Calculated properties

crystal	system	method	remark	result
amorphous SiO₂ with a methylated surface, used as a model of SiOCH, having 2.8 Si-CH₃ and 1.4 OH per square nanometer	reaction O-H* + BuCN → O-(BuCN·H)* (BuCN = pentanenitrile), 1.45 nm² slab cell, gas phase at 10 Pa	transition-state theory on ωB97M-V//r2SCAN+rVV10	r2SCAN+rVV10 missed its lab check on sticking probabilities; one patch of a glass that a learned potential made; the slab may have a lower form	activation energy for reaction out of the adsorbed state from the Arrhenius equation at 250 °C 2.28 eV; log10 of the first-order rate constant for reaction of the adsorbed species, in s⁻¹, at 250 °C -9.5; log10(k_rev/s⁻¹) at 250 °C -4.8; log10 of the forward rate per site in s⁻¹ at 250 °C, ignoring the reverse reaction -14.6
a-Si₃N₄ surface bearing 4.3 NH₂ groups and 4.3 NH groups per nm²	reaction N-H* + HfCl4 → N-HfCl3* + HCl at a full inhibitor layer of dichlorodimethylsilane (bound by SiMe2Cl2 + H* → SiC2H6Cl* + HCl; 2.6 per nm²), less one molecule per cell,, 1.16 nm² slab cell, gas phase at 10 Pa	transition-state theory on optB88-vdW//r2SCAN+rVV10	not checked against measurements; from a constrained structure, not a true saddle; its edge-sharing tetrahedra may be unusually reactive; one patch of a glass that a learned potential made; the products lie above the transition state; the slab has a lower form; with estimated vibrations	activation energy for reaction out of the adsorbed state from the Arrhenius equation at 250 °C 1.09 eV; log10 of the first-order rate constant for reaction of the adsorbed species, in s⁻¹, at 250 °C 2.6; log10 γ (γ = reaction probability per collision) at 250 °C -1.4